Simulation summary

Q: What does LAK on r2SCAN geometries give for an O atom (bonded to 2 In, 1 Ga and 1 Zn at 1.90 to 2.25 Å) in a-InGaZnO4 obtained at a quenching rate of 270 K ps⁻¹ (quenched structure 8, no defects) (remark: such values missed their lab check; a learned potential made the glass)?
A: The quadrupole coupling C_Q of ¹⁷O is 3.66 MHz.

Q: What does HSE06 on r2SCAN geometries give for an O atom (bonded to 3 Ga; 2.60 Å from the defect) at an O vacancy (charge +2; the missing O was bonded to 1 In and 2 Ga; nearest metals Ga at 1.8 Å, Ga at 2.2 Å, In at 2.7 Å, Ga at 3.5 Å and Ga at 3.5 Å) in amorphous In-Ga oxide (In:Ga = 1:2) (remark: such values missed their lab check; a learned potential made the glass; includes a lasting rearrangement of the glass)?
A: The quadrupole coupling C_Q of ¹⁷O is 6.51 MHz.

Task: estimate the LAK on r2SCAN geometries result for an O atom (bonded to 2 In and 1 Ga; 2.93 Å from the defect) at interstitial H (charge -1; as H on metal; nearest metals In at 1.9 Å, Ga at 2.4 Å, In at 2.6 Å, Ga at 2.9 Å and In at 3.0 Å) in amorphous In-Ga oxide (In:Ga = 2:1) (remark: such values missed their lab check; a learned potential made the glass; usually not the lowest form at this charge).
Answer: quadrupole coupling C_Q of ¹⁷O 5.59 MHz

Task: estimate the LAK on r2SCAN geometries result for an O atom (bonded to 1 In, 1 Ga and 2 Zn at 1.84 to 2.38 Å) (the higher in coupling of 2 such) in a-In–Ga–Zn–O with cation ratio In:Ga:Zn = 1:1:4 (quenched structure 2, no defects) (remark: such values missed their lab check; a learned potential made the glass).
Answer: quadrupole coupling C_Q of ¹⁷O 3.28 MHz

Q: What does r2SCAN meta-GGA give for an O atom (bonded to 2 In and 2 Zn; 2.85 Å from the defect) at an O vacancy holding two H (charge 0; as two H on metals; the missing O was bonded to 2 In, 1 Ga and 1 Zn; nearest metals Zn at 1.9 Å, In at 2.2 Å, Ga at 2.3 Å, In at 2.6 Å and Zn at 3.1 Å) in a-In–Ga–Zn–O with cation ratio In:Ga:Zn = 2:1:2 (remark: such values missed their lab check; a learned potential made the glass; includes a lasting rearrangement of the glass)?
A: The quadrupole coupling C_Q of ¹⁷O is -1.41 MHz and the field-gradient asymmetry η is 0.75.

Task: estimate the LAK on r2SCAN geometries result for an O atom (bonded to 1 In and 3 Zn; 3.33 Å from the defect) at interstitial H (charge -1; as a hydroxyl; nearest metals Zn at 2.3 Å, Zn at 2.3 Å, Zn at 2.6 Å, Zn at 2.7 Å and Zn at 2.9 Å) in amorphous ternary oxide containing indium and zinc in a mole ratio of 1 to 5 (remark: such values missed their lab check; a learned potential made the glass; it may ionize in a larger cell; metals trap two of the electrons, and in HSE06 such forms are almost never as stable as charge +1).
Answer: quadrupole coupling C_Q of ¹⁷O 2.64 MHz

Q: What does LAK on r2SCAN geometries give for an O atom (bonded to 2 In and 1 Ga; 2.74 Å from the defect) at interstitial H (charge +1; as a hydroxyl; nearest metals Ga at 2.3 Å, Ga at 2.3 Å, Zn at 2.4 Å, Zn at 2.5 Å and In at 2.6 Å) in a-In–Ga–Zn–O with cation ratio In:Ga:Zn = 2:2:1 (remark: such values missed their lab check; a learned potential made the glass; includes a lasting rearrangement of the glass)?
A: The quadrupole coupling C_Q of ¹⁷O is 4.27 MHz.

Q: What does r2SCAN meta-GGA give for an O atom (bonded to 2 In and 1 Ga; 3.07 Å from the defect) at an O vacancy holding two H (charge +2; as one H on metal and a hydroxyl; the missing O was bonded to 2 In and 2 Zn; nearest metals In at 2.0 Å, Zn at 2.2 Å, In at 2.4 Å, Zn at 2.7 Å and Zn at 3.1 Å) in a-In–Ga–Zn–O with cation ratio In:Ga:Zn = 3:1:1 (remark: such values missed their lab check; a learned potential made the glass)?
A: The quadrupole coupling C_Q of ¹⁷O is 3.89 MHz and the field-gradient asymmetry η is 0.58.

Q: What does r2SCAN meta-GGA give for an O atom (bonded to 1 Ga and 2 Zn at 1.83 to 1.95 Å) in amorphous ternary oxide containing gallium and zinc in a mole ratio of 1 to 1 (quenched structure 2, no defects) (remark: such values missed their lab check; a learned potential made the glass)?
A: The quadrupole coupling C_Q of ¹⁷O is 3.67 MHz and the field-gradient asymmetry η is 0.61.

Task: estimate the r2SCAN meta-GGA result for an O atom (neighbours Ga at 1.80 Å (which has 3 O), Ga at 1.85 Å (3 O), Zn at 2.03 Å (4 O); 2.58 Å from the defect) at an O vacancy holding one H (charge -1; as H on metal; the missing O was bonded to 1 Ga and 3 Zn; nearest metals Ga at 1.8 Å, Zn at 1.9 Å, Zn at 2.2 Å, Zn at 2.6 Å and Zn at 3.3 Å) in a-In–Ga–Zn–O with cation ratio In:Ga:Zn = 1:3:6 (remark: such values missed their lab check; a learned potential made the glass; metals trap two of the electrons, and in HSE06 such forms are almost never as stable as charge +1).
Answer: quadrupole coupling C_Q of ¹⁷O 4.13 MHz and field-gradient asymmetry η 0.64

Q: What does LAK on r2SCAN geometries give for an O atom (bonded to 4 In; 3.28 Å from the defect) at interstitial H (charge -1; as a hydroxyl; nearest metals In at 2.5 Å, In at 2.5 Å, In at 2.6 Å, In at 2.8 Å and In at 2.8 Å) in amorphous In2O3 (a-In2O3) (remark: such values missed their lab check; a learned potential made the glass; it may ionize in a larger cell; metals trap two of the electrons, and in HSE06 such forms are almost never as stable as charge +1; includes a lasting rearrangement of the glass)?
A: The quadrupole coupling C_Q of ¹⁷O is -2.23 MHz.

Q: What does r2SCAN meta-GGA give for an O atom (bonded to 1 In, 1 Ga and 1 Zn; 2.22 Å from the defect) at an O vacancy (charge +2; the missing O was bonded to 3 In and 1 Zn; nearest metals Zn at 2.1 Å, In at 2.2 Å, In at 2.8 Å, In at 2.9 Å and Ga at 3.1 Å) in a-In–Ga–Zn–O with cation ratio In:Ga:Zn = 2:1:1 (remark: such values missed their lab check; a learned potential made the glass; includes a lasting rearrangement of the glass)?
A: The quadrupole coupling C_Q of ¹⁷O is 3.94 MHz and the field-gradient asymmetry η is 0.26.